Computed values

When a GaN(10-10) slab with 4.1 HCl per nm² adsorbed on its originally bare surface (0.99 nm^2 surface supercell) is calculated with r2SCAN+rVV10, the number of broken back bonds in the cell is 0.0.
When Si0.5Ge0.5(100)-(2×1), with one H on each dimer atom, after replacing 1.6 H per nm² by I (1.23 nm² cell) is calculated with r2SCAN+rVV10 (remark: one random arrangement of the alloy), the number of broken back bonds in the cell is 0.0.
We ran r2SCAN+rVV10 on TiN(111), with a full layer of O in the places of the next N, after adsorbing 9.7 F per nm² (0.93 nm² cell) (remark: a rebuilt layer, which a real surface needn't reach) and found that its number of broken back bonds in the cell is 15.
We ran r2SCAN+rVV10 on rearranged, initially bare β-Si3N4(0001) with 1.3 N/nm² each replaced by 3 Cl (1.50 nm^2 surface supercell) (remark: a rebuilt layer, which a real surface needn't reach) and found that its number of broken back bonds in the cell is 5.